{"formula": "Ru4NiCu3Al8", "sg": "Amm2", "xc": "GGA-PBEsol", "near-Fermi-level density of states (DOS, window half-width ≈ 0.4 eV) [states/eV per atom]": 0.354}
{"formula": "Lu3Si5N9O", "sg": "Pbcm", "xc": "HSE", "theoretical band gap [eV]": 4.06}
{"formula": "Fe2PdCo6", "sg": "C2/m", "xc": "SevenNet-0 (machine-learned potential)", "VRH shear modulus G [GPa]": 45.46, "modulus of elasticity (Hill average) [GPa]": 126.1, "νH": 0.387, "isotropic aggregate VP [km s⁻¹]": 5.188, "transverse sound velocity vt of the polycrystalline aggregate [km s⁻¹]": 2.227, "Debye temperature from elastic wave velocities [K]": 331.9}
{"formula": "Mg6MnO8", "sg": "Fm-3m", "case": "uniaxial [001] strain of -1%", "xc": "PET-OMat-S (machine-learned potential)", "volume per atom [Å^3/atom]": 10.1}
{"formula": "ZrScGa4", "sg": "P6/mmm", "xc": "PET-OMAD-S (machine-learned potential)", "volume per atom [Å^3/atom]": 17.0}
{"formula": "CaF2", "sg": "Fm-3m", "case": "-3% biaxial strain in the (110) plane", "xc": "DFT-LDA", "electron effective mass [mₑ]": 0.55}
{"formula": "Al3GaNPAs2", "sg": "Cm", "xc": "LAK", "median of the optical transition energies [eV]": 5.421}
{"formula": "C22H12N2O2S", "sg": "P-1", "case": "at 0.5 GPa", "xc": "PBEsol+D3(BJ)", "remark": "doubtful", "electron effective mass [mₑ]": 4.65}
{"formula": "Sr2ZnBN3", "sg": "P4/mmm", "xc": "BEEF-vdW", "near-Fermi-level density of states (DOS, window half-width ≈ 0.2 eV) [states/eV per atom]": 0.107}
{"formula": "CaLaLiIn", "sg": "P42/mmc", "xc": "GGA-PBEsol", "volume per atom [Å^3/atom]": 28.5}
{"formula": "In4GaPSb4", "sg": "Imm2", "xc": "SevenNet-0 (machine-learned potential)", "lowest zone-center optical phonon frequency (negative if imaginary) [cm^-1]": 31.29}
{"formula": "Rh8AgAu", "sg": "P2/m", "xc": "r²SCAN", "near-Fermi-level density of states (DOS, window half-width ≈ 0.2 eV) [states/eV per atom]": 1.214, "VRH shear modulus G [GPa]": 106.3, "modulus of elasticity (Hill average) [GPa]": 277.2, "νH": 0.303, "isotropic aggregate VP [km s⁻¹]": 5.383, "transverse sound velocity vt of the polycrystalline aggregate [km s⁻¹]": 2.859}
{"formula": "Ag2FeCuP2O8", "sg": "P-4", "xc": "r²SCAN", "remark": "without LO-TO splitting", "highest Γ-point phonon frequency [cm^-1]": 1029}
{"formula": "In5Ga2SbN8", "sg": "P3m1", "xc": "r²SCAN", "theoretical band gap [eV]": 0.00}
{"formula": "zinc metasilicate", "sg": "Ibam", "case": "uniaxial ε_[001] = +2%, ε⊥ = 0", "xc": "DD-r²SCANH", "theoretical band gap [eV]": 7.61}
{"formula": "Au2Pt7", "sg": "P-31m", "case": "in the Ru2Pt7 lattice", "xc": "r²SCAN", "theoretical band gap [eV]": 0.00}
{"formula": "Mg3Zn3Se2Te4", "sg": "P3m1", "xc": "DFT-LDA", "electron effective mass [mₑ]": 0.13}
{"formula": "Mg2GdLi", "sg": "I4/mmm", "xc": "GGA-PBEsol", "volume per atom [Å^3/atom]": 24.0}
{"formula": "C2H9N11O8", "sg": "C2/c", "xc": "r²SCAN+rVV10", "direction-averaged hole mass mh (harmonic mean) [mₑ]": 6.384}
{"formula": "In5Ga3Te8", "sg": "Pm", "case": "under biaxial strain of +0.5% in the (001) plane", "xc": "GGA-PBEsol", "volume per atom [Å^3/atom]": 27.9}
{"formula": "V8Ta", "sg": "I4/mmm", "xc": "MVS", "near-Fermi-level density of states (DOS, window half-width ≈ 0.2 eV) [states/eV per atom]": 1.481}
{"formula": "Y3PdNiCuSi3", "sg": "P-6", "case": "under biaxial strain of +2.4% in the (0001) plane", "xc": "HISS", "volume per atom [Å^3/atom]": 18.1}
{"formula": "KTiSe2", "sg": "C2/c", "case": "in the RbTiSe2 lattice", "xc": "HSE", "maximum local spin moment [μ_B]": 0.901}
{"formula": "ZnSc2O", "sg": "R-3m", "case": "on the lattice of MgSc2O", "xc": "r²SCAN", "near-Fermi-level density of states (DOS, window half-width ≈ 0.2 eV) [states/eV per atom]": 0.672, "mean magnitude of the group velocity on the Fermi surface [10⁵ m/s]": 3.360, "VRH shear modulus G [GPa]": 41.90, "modulus of elasticity (Hill average) [GPa]": 99.93, "elastic constant C11 [GPa]": 142.3, "elastic constant C12 [GPa]": 28.10}